Crystal	Space group	Theory	Volume [Å³/atom]
TiSi2S4Cl3	Pmma	r²SCAN	34.4